Computed values

| Compound | Space group | Case | Theory | Result |
|---|---|---|---|---|
| Zn₂IrY | Pnma | 193Ir Mössbauer spectroscopy | r2SCAN | quadrupole splitting ΔEQ of Ir 5.46 mm/s; principal EFG component Vzz at the Ir site 35.0 ×10²¹ V/m²; Ir quadrupolar asymmetry parameter ηQ 0.26 |
| IrMg₂H₅ | I4mm | 193Ir Mössbauer spectroscopy | r2SCAN | quadrupole splitting ΔEQ of Ir -0.76 mm/s; principal EFG component Vzz at the Ir site -4.91 ×10²¹ V/m²; Ir quadrupolar asymmetry parameter ηQ 0.00 |
| SnAuY₂ | P2₁/m | 197Au Mössbauer spectroscopy | r2SCAN | quadrupole splitting ΔEQ of Au 1.67 mm/s; principal EFG component Vzz at the Au site 14.5 ×10²¹ V/m²; Au quadrupolar asymmetry parameter ηQ 0.72 |
| Zn₂AuY₅ | I4/mcm | 197Au Mössbauer spectroscopy | r2SCAN | quadrupole splitting ΔEQ of Au -0.18 mm/s; principal EFG component Vzz at the Au site -1.73 ×10²¹ V/m²; Au quadrupolar asymmetry parameter ηQ 0.00 |
| In₂AuY₃ | P4/mmm | 197Au Mössbauer spectroscopy | r2SCAN | quadrupole splitting ΔEQ of Au 0.69 mm/s; principal EFG component Vzz at the Au site 6.47 ×10²¹ V/m²; Au quadrupolar asymmetry parameter ηQ 0.00 |
| AuNb₆Ta₅ | Immm | 197Au Mössbauer spectroscopy | r2SCAN | quadrupole splitting ΔEQ of Au -0.30 mm/s; principal EFG component Vzz at the Au site -2.51 ×10²¹ V/m²; Au quadrupolar asymmetry parameter ηQ 0.94 |
| AuBaS₆ | P1̄ | 197Au Mössbauer spectroscopy | r2SCAN+rVV10 | quadrupole splitting ΔEQ of Au 3.02 mm/s; principal EFG component Vzz at the Au site 27.9 ×10²¹ V/m²; Au quadrupolar asymmetry parameter ηQ 0.37 |
| AgIrLa₂ | Pnma | 193Ir Mössbauer spectroscopy | r2SCAN | quadrupole splitting ΔEQ of Ir 2.26 mm/s; principal EFG component Vzz at the Ir site 13.1 ×10²¹ V/m²; Ir quadrupolar asymmetry parameter ηQ 0.86 |
| Ir₂Ru₃W₃ | Pmmm | 193Ir Mössbauer spectroscopy | r2SCAN | quadrupole splitting ΔEQ of Ir 0.13 mm/s; principal EFG component Vzz at the Ir site 0.85 ×10²¹ V/m²; Ir quadrupolar asymmetry parameter ηQ 0.36 |
| IrRb₂CsF₆ | Pmmn | 193Ir Mössbauer spectroscopy | r2SCAN | quadrupole splitting ΔEQ of Ir 0.12 mm/s; principal EFG component Vzz at the Ir site 0.74 ×10²¹ V/m²; Ir quadrupolar asymmetry parameter ηQ 0.20 |
| C10H8AuCl2N3O3 | C2/c | 197Au Mössbauer spectrum | r2SCAN+rVV10 | quadrupole splitting ΔEQ of Au -0.67 mm/s; principal EFG component Vzz at the Au site -5.59 ×10²¹ V/m²; Au quadrupolar asymmetry parameter ηQ 0.93 |
| Au₂ScY | P4/mmm | 197Au Mössbauer spectroscopy | r2SCAN | quadrupole splitting ΔEQ of Au -0.84 mm/s; principal EFG component Vzz at the Au site -7.91 ×10²¹ V/m²; Au quadrupolar asymmetry parameter ηQ 0.00 |
| AuSrBaSi₃ | Fmmm | 197Au Mössbauer spectroscopy | r2SCAN | quadrupole splitting ΔEQ of Au 4.56 mm/s; principal EFG component Vzz at the Au site 42.8 ×10²¹ V/m²; Au quadrupolar asymmetry parameter ηQ 0.17 |
| Ba2IrPt3Sb4 | P-4m2 | 193Ir Mössbauer spectrum | r2SCAN | quadrupole splitting ΔEQ of Ir 0.47 mm/s; principal EFG component Vzz at the Ir site 3.04 ×10²¹ V/m²; Ir quadrupolar asymmetry parameter ηQ 0.00 |
| Fe2Pd5Au2 | C2/m | 197Au Mössbauer spectrum | r2SCAN | quadrupole splitting ΔEQ of Au 0.86 mm/s; principal EFG component Vzz at the Au site 8.07 ×10²¹ V/m²; Au quadrupolar asymmetry parameter ηQ 0.15 |
| IrRhGe₂ | P2₁/m | 193Ir Mössbauer spectroscopy | r2SCAN | quadrupole splitting ΔEQ of Ir 3.33 mm/s; principal EFG component Vzz at the Ir site 21.2 ×10²¹ V/m²; Ir quadrupolar asymmetry parameter ηQ 0.34 |